Computed values

cubic perovskite LiSrH₃; PET-MAD-S 1.6 (machine-learned potential); ΔH_f -0.59 eV per atom
tetragonal Sr₂SbNbO₆ (P4/mmm, #123); MS2 (remark: doubtful: it includes the strain energy of another functional's geometry); ΔH_f -2.46 eV per atom
tetragonal BaTiO3 (P4mm); GGA-PBE; ΔH_f -3.07 eV per atom [measured: formation enthalpy -1653 kJ/mol (298 K)]
tetragonal Fe₉Pt₂Ni (P4/mmm, #123); r2SCAN meta-GGA (remark: doubtful: it includes the strain energy of another functional's geometry); ΔH_f -0.13 eV per atom
YGa2N3 (P-3m1); DFT-LDA (remark: doubtful: it includes the strain energy of another functional's geometry); ΔH_f -0.82 eV per atom
Lu2SiGe (Pmn21); DFT-LDA; ΔH_f -0.89 eV per atom
CdCo6Ge6 (P6/mmm); rSCAN (remark: doubtful: it includes the strain energy of another functional's geometry); ΔH_f 0.01 eV per atom
trigonal Zn₃Se₂Te (P3̄m1, #164); PET-OMat-S (machine-learned potential); ΔH_f -0.32 eV per atom
rhombohedral Ge₂BiInTe₅ (R3m, #160); PET-OMat-S (machine-learned potential) (remark: doubtful: it includes the strain energy of another functional's geometry); ΔH_f -0.16 eV per atom
orthorhombic MgSiP₂ (Pna2₁, #33); DFT-LDA; ΔH_f -0.43 eV per atom
hexagonal Hf₃Si₃N₈ (P6̄, #174); GGA-PBEsol (remark: doubtful: it includes the strain energy of another functional's geometry); ΔH_f -1.26 eV per atom
orthorhombic ScPb₂TaO₆ (Pmm2, #25); GGA-PBEsol; ΔH_f -2.43 eV per atom
orthorhombic W₃MoSe₈ (Pmm2, #25); LAK (remark: doubtful: it includes the strain energy of another functional's geometry); ΔH_f -0.53 eV per atom
trigonal NiGeS₂ (P3̄m1, #164); LAK (remark: doubtful: it includes the strain energy of another functional's geometry); ΔH_f -0.03 eV per atom
monoclinic HfO₂ (P2₁/c, #14); revPBE (remark: doubtful: it includes the strain energy of another functional's geometry); ΔH_f -3.26 eV per atom [measured: formation enthalpy -1117.6 kJ/mol (monoclinic, 298 K, combustion calorimetry)]
hexagonal PtSb (P6₃/mmc, #194), initial structure: wurtzite; GGA-PBEsol; ΔH_f -0.15 eV per atom
HfZr4N5 (Immm); GGA-PBEsol; ΔH_f -1.97 eV per atom
hexagonal Pb₆SSe₄Te (P6̄m2, #187); GGA-PBE; ΔH_f -0.46 eV per atom
NbWMoS6, sheet; PET-OMAD-S (machine-learned potential); ΔH_f -1.01 eV per atom
trigonal SrGaSnH (P3m1, #156); GGA-PBE; ΔH_f -0.45 eV per atom
trigonal TiCo₆Ge₃Si₃ (P3m1, #156); AM05 (remark: doubtful: it includes the strain energy of another functional's geometry); ΔH_f -0.53 eV per atom
InBN2 (P-6m2); DFT-LDA (remark: doubtful: it includes the strain energy of another functional's geometry); ΔH_f 0.65 eV per atom
hexagonal ScV₂N₂Cl (P6̄m2, #187); GGA-PBE; ΔH_f -1.03 eV per atom
monoclinic Li₂Ti₂MnO₇ (P2₁/m, #11); PBE+U; ΔH_f -2.78 eV per atom
zinc-blende SiGe (F-43m); SCAN (remark: doubtful: it includes the strain energy of another functional's geometry); ΔH_f 0.03 eV per atom
monoclinic In₃PAsSb (Cm, #8); GGA-PBEsol (remark: doubtful: it includes the strain energy of another functional's geometry); ΔH_f -0.11 eV per atom
orthorhombic In₂GaAlSb₄ (Pmm2, #25); r2SCAN meta-GGA; ΔH_f -0.23 eV per atom
orthorhombic Tm₂V₅Rh₃ (Ibam, #72); GGA-PBE; ΔH_f -0.20 eV per atom
hexagonal SnSSe (P6₃mc, #186); GGA-PBE (remark: doubtful: it includes the strain energy of another functional's geometry); ΔH_f -0.34 eV per atom
monoclinic CuNbO₂S (Cc, #9); GGA-PBEsol; ΔH_f -1.54 eV per atom
hexagonal Pr₈CoGa₃ (P6₃mc, #186); GGA-PBE; ΔH_f -0.32 eV per atom
orthorhombic TaMnB₂ (Amm2, #38); PET-OMat-S (machine-learned potential); ΔH_f -0.58 eV per atom